DFT results

The (211) surface of BaAg2GeTe4 (space group I-42m) was studied in r2SCAN, where its surface energy γ equals 0.3 J/m². the InY3(10-12) surface (space group P6_3/mmc) was studied in PBEsol, where its surface energy γ equals 1.2 J/m². The (010) surface of Ba7MgW8O32 (space group P1) was studied in r2SCAN, where its surface energy γ equals 0.4 J/m². Within r2SCAN+D4, the (100) surface of TiSe3 (space group P21/m) is found to have a surface energy γ of 0.2 J/m². the Pd5Ca(11-21) surface (space group P6/mmm) was studied in r2SCAN, where its surface energy γ equals 1.4 J/m². The (100) surface of Zr4BN3 (space group Pm-3m) was studied in PBEsol, where its surface energy γ equals 1.6 J/m². Within r2SCAN+rVV10, the ZnGa(HPO4)(PO4)·2H2O(001) surface (space group P2_1) is found to have a surface energy γ of 0.5 J/m². the Sn2GaLa5(001) surface (space group I4/mcm) was studied in r2SCAN, where its surface energy γ equals 0.8 J/m².